Calculated properties

Formula; Symmetry; Method; Formation energy [eV atom⁻¹]
LaYAu2Ge2; P3m1; DFT (r2SCAN); -0.95
SrSi6; Cmcm; DFT (r2SCAN); -0.08
Y3CoCu2; Pnma; DFT (r2SCAN); -0.13
VTeI; P21/m; r2SCAN+rVV10; -0.64
Y14ScMg; Amm2; DFT (r2SCAN); 0.05
PdVTe5; Cmcm; r2SCAN+rVV10; -0.29
Ta2Co2Al; P4/mbm; DFT (r2SCAN); -0.24
C10H7F3N2O2; P21; r2SCAN+rVV10; -0.30